First-principles data

non-crystalline InGaZnO4 formed by cooling at 270 kelvin per picosecond, In atom (neighbours O at 2.07, 2.09, 2.09 and 2.10 Å; nearest metal Ga at 3.17 Å; 2.27 Å from the defect) at an O vacancy (charge +1; the missing O was bonded to 2 In and 1 Ga; nearest metals Ga at 2.0 Å, In at 2.3 Å, In at 2.6 Å, Zn at 2.8 Å and In at 3.1 Å)
functional: HSE06 on r2SCAN geometries
remark: a learned potential made the glass; this form is never the stable one in HSE06
local s spin magnetization inside the PAW sphere: 0.036 electrons
atomic p spin population (PAW sphere): 0.035 electrons
d component of the site-projected spin magnetisation (PAW sphere): 0.009 electrons